[r2SCAN+rVV10] Y4FeNi3 (I4/mmm, No. 139): density of states within about 0.4 eV of the Fermi level = 0.697 states/eV per atom